{"compound": "alpha-aluminum oxide", "system": "defect pair of a Cu interstitial defect and Ga incorporated on the Al sublattice, charge +2, spin 1/2, about C1 symmetry, nucleus: O with 1 Cu at 1.91 Å and 4 Al at 1.91 to 2.09 Å, 1.91 Å from the atom with the most spin", "method": "DD-PBE0 on HSE06 geometries", "¹⁷O Fermi contact term [MHz]": -38.9, "axial component of the ¹⁷O hyperfine tensor, (A∥ − A_iso)/2 [MHz]": -14.9, "CQ(¹⁷O) [MHz]": 2.50, "Voronoi spin population of the atom [electrons]": 0.076}
{"compound": "monoclinic hafnia", "space_group": "P21/c", "system": "defect pair of Sn incorporated on the Hf sublattice and Si incorporated on the Hf sublattice, charge -1, spin 1/2, about C1 symmetry, nucleus: O with 3 Hf at 2.14 to 2.27 Å and 1 Sn at 2.33 Å, 2.33 Å from the atom with the most spin", "method": "HSE06", "remark": "this charge is never the stable one", "¹⁷O Fermi contact term [MHz]": -72.5, "axial component of the ¹⁷O hyperfine tensor, (A∥ − A_iso)/2 [MHz]": -14.0, "CQ(¹⁷O) [MHz]": 1.12, "η_EFG": 0.35, "Voronoi spin population of the atom [electrons]": 0.102, "PAW-sphere s spin population of the atom [electrons]": 0.008}
{"compound": "magnesia", "system": "defect pair of an O vacancy and Li incorporated on the Mg sublattice, charge 0, spin 1/2, about C4v symmetry, nucleus: O with 6 Mg at 2.09 to 2.13 Å, 2.09 Å from the atom with the most spin, mean of 4 alike", "method": "DD-PBE0 on HSE06 geometries", "¹⁷O Fermi contact term [MHz]": -18.4, "axial component of the ¹⁷O hyperfine tensor, (A∥ − A_iso)/2 [MHz]": -3.35, "CQ(¹⁷O) [MHz]": -0.51, "Voronoi spin population of the atom [electrons]": 0.022}
{"compound": "monoclinic ZrO2", "space_group": "P21/c", "system": "Mg on Zr's site next to Ta on Zr's site, charge -2, spin 1/2, about C1 symmetry, nucleus: O with 3 Zr at 2.13 to 2.27 Å and 1 Ta at 2.19 Å, 2.19 Å from the atom with the most spin", "method": "DD-PBE0 on HSE06 geometries", "¹⁷O Fermi contact term [MHz]": 0.63, "axial component of the ¹⁷O hyperfine tensor, (A∥ − A_iso)/2 [MHz]": -3.81, "CQ(¹⁷O) [MHz]": -1.06, "Voronoi spin population of the atom [electrons]": 0.040}
{"compound": "4H-silicon carbide", "space_group": "P63mc", "system": "defect pair of an O interstitial defect and Ti incorporated on the Si sublattice, 4H polytype, charge -1, spin 1/2, on the quasi-cubic site of Si, about Cs symmetry, nucleus: O with 1 C at 1.40 Å, 1 Si at 1.62 Å and 1 Ti at 1.95 Å, part of the defect, 1.95 Å from the atom with the most spin", "method": "DD-PBE0 on HSE06 geometries", "remark": "this charge is never the stable one; sensitive to the k-mesh", "¹⁷O Fermi contact term [MHz]": -20.6, "axial component of the ¹⁷O hyperfine tensor, (A∥ − A_iso)/2 [MHz]": -0.74, "CQ(¹⁷O) [MHz]": -7.06, "Voronoi spin population of the atom [electrons]": 0.007}
{"compound": "rutile germania", "space_group": "P42/mnm", "system": "Ni incorporated on the Ge sublattice, charge -1, spin 1/2, about D2h symmetry, nucleus: O with 2 Ge at 1.81 Å and 1 Ni at 2.00 Å, 2.0 Å from the atom with the most spin, mean of 2 alike", "method": "DD-PBE0 on HSE06 geometries", "¹⁷O Fermi contact term [MHz]": -88.2, "axial component of the ¹⁷O hyperfine tensor, (A∥ − A_iso)/2 [MHz]": -11.3, "CQ(¹⁷O) [MHz]": 7.64, "Voronoi spin population of the atom [electrons]": 0.065}
{"compound": "HfSiO4", "space_group": "I41/amd", "system": "Al on Si's site next to Si on Hf's site, charge -2, spin 1/2, about C1 symmetry, nucleus: O with 1 Si at 1.59 Å and 1 Hf at 2.07 Å, 2.75 Å from the atom with the most spin", "method": "r2SCAN on HSE06 geometries", "remark": "in a test radical the isotropic part was over 25% off the all-electron value", "¹⁷O Fermi contact term [MHz]": -58.1, "axial component of the ¹⁷O hyperfine tensor, (A∥ − A_iso)/2 [MHz]": -4.60}
{"compound": "ordered Hf0.5Zr0.5O2", "space_group": "Pc", "system": "defect pair of Y incorporated on the Hf sublattice and Al incorporated on the Hf sublattice, polar orthorhombic phase, Hf and Zr in alternate (001) planes, charge -1, spin 1/2, about C1 symmetry, nucleus: O with 1 Al at 1.90 Å, 1 Zr at 2.33 Å and 1 Y at 2.56 Å, with the most spin", "method": "DD-PBE0 on HSE06 geometries", "remark": "this charge is never the stable one", "¹⁷O Fermi contact term [MHz]": -46.1, "axial component of the ¹⁷O hyperfine tensor, (A∥ − A_iso)/2 [MHz]": -107, "CQ(¹⁷O) [MHz]": -11.3, "Voronoi spin population of the atom [electrons]": 0.699}
{"compound": "rutile titania", "system": "defect pair of a H interstitial defect and Al incorporated on the Ti sublattice, charge +1, spin 1/2, about C1 symmetry, nucleus: O with 2 Ti at 1.86 to 2.06 Å and 1 Al at 1.90 Å, 2.66 Å from the atom with the most spin", "method": "DD-PBE0 on HSE06 geometries", "¹⁷O Fermi contact term [MHz]": -5.86, "axial component of the ¹⁷O hyperfine tensor, (A∥ − A_iso)/2 [MHz]": -6.32, "CQ(¹⁷O) [MHz]": -1.92, "Voronoi spin population of the atom [electrons]": 0.036}
{"compound": "rutile SnO2", "space_group": "P42/mnm", "system": "Sb on Sn's site next to Zn on Sn's site, charge 0, spin 1/2, about Cs symmetry, nucleus: O with 2 Sn at 2.13 to 2.16 Å and 1 Zn at 2.27 Å, with the most spin", "method": "HSE06", "¹⁷O Fermi contact term [MHz]": -51.2, "axial component of the ¹⁷O hyperfine tensor, (A∥ − A_iso)/2 [MHz]": -133, "CQ(¹⁷O) [MHz]": -14.0, "η_EFG": 0.38, "Voronoi spin population of the atom [electrons]": 0.919, "PAW-sphere s spin population of the atom [electrons]": 0.013}
{"compound": "zinc(II) oxide", "system": "defect pair of Li incorporated on the Zn sublattice and Ag incorporated on the Zn sublattice, charge 0, spin 1, about Cs symmetry, nucleus: O with 3 Zn at 1.95 to 1.99 Å and 1 Ag at 2.12 Å, 2.12 Å from the atom with the most spin, mean of 2 alike", "method": "HSE06", "¹⁷O Fermi contact term [MHz]": -11.1, "axial component of the ¹⁷O hyperfine tensor, (A∥ − A_iso)/2 [MHz]": -11.5, "CQ(¹⁷O) [MHz]": -2.15, "η_EFG": 0.32, "Voronoi spin population of the atom [electrons]": 0.170, "PAW-sphere s spin population of the atom [electrons]": 0.004}
{"compound": "β-Ga2O3", "space_group": "C2/m", "system": "Mn on Ga's site, charge -1, spin 5/2, on the Ga site with 6 O at a mean 2.00 Å, about Cs symmetry, nucleus: O with 2 Ga at 1.80 to 1.89 Å and 1 Mn at 2.09 Å, 2.09 Å from the atom with the most spin, mean of 2 alike", "method": "DD-PBE0 on HSE06 geometries", "¹⁷O Fermi contact term [MHz]": -8.40, "axial component of the ¹⁷O hyperfine tensor, (A∥ − A_iso)/2 [MHz]": -1.11, "CQ(¹⁷O) [MHz]": -4.81, "Voronoi spin population of the atom [electrons]": 0.060}